Simulation summary

Within r²SCAN ΔSCF, a Zn antisite on the In site in monoclinic indium gallium zinc oxide InGaZnO4 in P2/m (Ga and Zn ordered in rows, charge -1, on the In site with 6 O at 2.15 to 2.21 Å, atom: Zn with 6 O at 2.09 to 2.22 Å, part of the defect) (remark: such values missed their lab check, which had only other elements) is found to have a Zn 2p core-level binding energy shift from the defect-free crystal of -0.33 eV, an initial-state contribution to the Zn 2p core-level shift relative to the perfect crystal of -0.51 eV and a screening contribution to the Zn 2p binding-energy shift with respect to the pristine crystal of 0.18 eV.